Computed values

| Crystal | Space group | Case | Method | Remark | Result |
|---|---|---|---|---|---|
| amorphous oxide of In and Ga in the atomic ratio 2:1 | - | O atom (bonded to 4 In; 3.47 Å from the defect) at an O vacancy holding one H (charge +1; as H on metal; the missing O was bonded to 2 In and 1 Ga; nearest metals In at 1.9 Å, In at 2.1 Å, Ga at 2.6 Å, Ga at 3.1 Å and Ga at 3.3 Å) | r2SCAN | not checked against measurements; a learned potential made the glass; without the cell's charged background, about 0.2 eV higher per unit of positive charge; with the core hole its sign may differ | ΔEB(O 1s, initial state) with respect to the pristine-film O average 0.02 eV; initial-state O 1s core-level binding energy shift relative to the same atom in the defect-free structure -0.02 eV |
| diamond cubic elemental silicon | - | defect pair of zinc at a substitutional site and zinc at a substitutional site, in the q = -2 charge state | r2SCAN | such values missed their lab check; one k-point can split like atoms by about 0.3 eV; the frozen core may make Si's shifts 10 to 20% too large | initial-state Si 2p core-level binding-energy shift relative to the perfect crystal, averaged over 6 atoms 3.0 Å from the defect center -1.09 eV; initial-state Si 2p core-level binding-energy shift relative to the perfect crystal, averaged over 3 atoms 4.1 Å from the defect center -0.61 eV; initial-state Si 2p core-level binding-energy shift relative to the perfect crystal, averaged over 6 atoms 4.8 Å from the defect center -0.46 eV |
| otherwise H-covered diamond(001)-2×1 | - | reaction CH3* → CH2* + H* (decomposition of an adsorbed fragment; the group's H moves to a surface C atom that is bonded to its site) at the two atoms of one dimer (C-CH3 and bare C), cell cross-section 1.01 nm² parallel to the surface | ωB97M-V//r²SCAN+rVV10 | not checked against measurements | E_rxn -0.28 eV |
| aqueous reaction H2SO4 + Zn(OH)(OZn(OH)(H2O)2)(H2O)2 → Zn(OH)(OS(O)2(OH))(H2O)2 + Zn(OH)2(H2O)2 | - | non-ionized species at 1 mol·L⁻¹ in pure water, solvent not modeled explicitly | LC-ωPBE-D3(BJ)/SMD//B3LYP-D4 | checked against only a few measurements | reaction free energy at 25 °C -80.7 kJ mol⁻¹ |
| the reaction RhCl(CO)2* + AlH3* → AlH3Cl* + Rh(CO)2* on Al/Rh-terminated RhAl(110) | - | - | rev-vdW-DF2 | further bonds break past the saddle | d(Rh–Cl) at the transition state for the bond being cleaved 2.50 Å; Cl···Al distance in the TS geometry (bond making) 3.39 Å; absolute value of the transition-state imaginary frequency, frozen slab 32 cm⁻¹; net QTAIM charge on the adsorbate in the transition state -0.98 e; zero-point vibrational energy correction to the forward reaction barrier 0.02 eV |
| alpha-aluminium oxide | - | defect pair of an oxygen-site vacancy and nitrogen on the oxygen site, charge 0, spin 1/2, about C1 symmetry, nucleus: O with 4 Al at 1.88 to 2.00 Å, 1.94 Å from the atom with the most spin | HSE06 | - | ¹⁷O isotropic hyperfine coupling constant -29.1 MHz; anisotropic part b of the ¹⁷O hyperfine interaction (A∥ = a_iso + 2b) -4.38 MHz; oxygen-17 quadrupole coupling constant (QCC) 2.94 MHz; quadrupole asymmetry parameter 0.72; site spin magnetisation (Voronoi-cell integration) 0.030 electrons; net s-electron spin within the atom's projector augmented-wave sphere 0.003 electrons |
| slab model of the orthorhombic Pca21 ZrO₂ (100) surface (free-standing, 6 cation layers) | - | bare 1×2 slab, polar axis along c | r²SCAN+rVV10 | the same calculation in HSE06 missed its lab check; the k-mesh can miss a band edge | bulk-referenced ionization potential (average of the two surfaces) 7.78 eV |
| one Cu adatom on Cu(100) with substitutional Mn at x = 0.25 in the first atomic layer | - | - | transition-state theory on RPBE with PBEsol's prefactor | not checked against measurements; the added element's arrangement is assumed | jump rate per path along the easiest diffusion direction at 25 °C 37000 s⁻¹; jump rate per path along the easiest diffusion direction at 100 °C 1.5e+06 s⁻¹; jump rate per path along the easiest diffusion direction at 250 °C 1e+08 s⁻¹; jump rate per path along the easiest diffusion direction at 400 °C 1.1e+09 s⁻¹ |
| transition state in the aqueous oxidation of the Ge-Ge bond of GeH3-GeH3 (a cluster model of germanium) by H2O2 | - | 3 further explicit waters, etchant at 1 mol/L, one-step oxidation; at this point: 2 Ge-O bonds form, Ge-Ge breaks, O-O breaks and 4 H transfers | ωB97M-V/SMD//B3LYP-D4 | probably too high, as this functional overestimates saddles with a long O-O bond | Wiberg bond order between the central Ge and the leaving Ge 0.63; IAO charge on the central Ge atom 0.39 e; q_IAO(leaving Ge) 0.40 e; Wiberg bond order (WBO) of the forming germanium–oxygen bond 0.28 |
| α-Ga2O3 | R-3c | B on Ga's site, neutral, B relaxed off the site, 1e20 defects/cm³ | HSE06 (partly with r²SCAN force constants) + T-matrix and Boltzmann transport | the same calculation in r2SCAN missed its lab check; the change in the bonds probably reaches beyond the atoms calculated | avg. phonon-defect scattering rate (ΔM only, f = 1.5 THz) 0.16 ns⁻¹; avg. phonon-defect scattering rate (ΔM only, f = 2 THz) 0.51 ns⁻¹; avg. phonon-defect scattering rate (ΔM only, f = 3 THz) 2.7 ns⁻¹; avg. phonon-defect scattering rate (ΔM only, f = 4 THz) 12 ns⁻¹; avg. phonon-defect scattering rate (ΔM only, f = 6 THz) 49 ns⁻¹; avg. phonon-defect scattering rate (ΔM only, f = 8 THz) 57 ns⁻¹ |
| decomposition of adsorbed Ti(N(CH₃)₂)Cl₂ to adsorbed TiCl₂ and N(CH₃)₂ species on the N/Ti-terminated (100) surface of TiN | - | - | r²SCAN+rVV10//rev-vdW-DF2 | this method puts whole depositions too far uphill | reaction energy with each species adsorbed separately 0.91 eV |
| the reaction Ru(dmbd)(CO)3* → Ru(dmbd)(CO)2* + CO* on Ru(0001) precovered with 5.0 O per nm² | - | 1.59 nm² cell, dmbd: 2,3-dimethylbutadiene | RPBE//rev-vdW-DF2 | the top lies below the separated reactants or products | activation barrier relative to the adsorbed reactant -0.01 eV; transition-state energy relative to the gas-phase reactant -0.24 eV; ETS(covered) − ETS(clean), both relative to the gas phase 0.71 eV |
| gaseous BH2(NH3)⁻ | - | singlet, in loosely held pieces, anion of: amminedihydridoboron | ωB97X-D3(BJ) | - | shortest d(B–H) 1.212 Å; boron–nitrogen distance 1.377 Å |
| antipolar orthorhombic (Pbca) ZrO2 with Sn on 25% of the cation sites | - | stress-free, one quasi-random Zr24Sn8O64 cell | r2SCAN | not checked against measurements | shortest edge length of the pseudo-cubic unit cell 5.037 Å; middle pseudocubic lattice parameter 5.091 Å; longest edge of the pseudocubic cell 5.249 Å |
| gas-phase abstraction Ir(EtCp)(cod) + OH → Ir(cyclo[C(CHCH3)CHCHCHCH])(cod) + H2O | - | cod: 1,5-cyclooctadiene | transition-state theory with Eckart tunneling on ωB97M-V//ωB97X-D3(BJ) | not checked against measurements; overstated, as the saddle lies below the reactants | log10 rate constant (cm3 molecule-1 s-1, 100 °C, high-P limit) -11.5; log10 rate constant (cm3 molecule-1 s-1, 200 °C, high-P limit) -11.9; log10 rate constant (cm3 molecule-1 s-1, 300 °C, high-P limit) -12.1; log10 rate constant (cm3 molecule-1 s-1, 400 °C, high-P limit) -12.2 |
| amorphous SiO₂ surface with an OH density of 4.1 nm⁻² | - | tricarbonyl(trimethylenemethane)ruthenium adsorbed on a full inhibitor layer of trimethoxy(propyl)silane (bound by Si(nPr)(OMe)3 + H* → SiC5H13O2* + CH4O; 2.8 per nm²), cell footprint 1.45 nm² | transition-state theory on ωB97M-V//r²SCAN+rVV10 | not checked against measurements; one patch of a glass that a learned potential made; the slab has a lower form; with estimated vibrations | lg(k_des/s⁻¹), molecular desorption, T = 150 °C 12.9 |